Computed values

We ran r2SCAN+rVV10 on a surface W atom (bonded to 10 W, and to Cl of the adsorbate; level with the adsorbate-free surface's top heavy atom; one of 6 alike) beside the adsorbed product of the step TiCl3* → TiCl2* + Cl* (earlier: TiCl4 dissociates at its bond to Cl) on bare W(110) slab (surface concentration Γ = 0.88 nm⁻²) (remark: the product may have lower forms) and found that its W-W bond length (min) is 2.68 Å, its length of the longest tungsten–tungsten bond is 3.18 Å and its r(W_surf–Cl_ads) is 2.59 Å.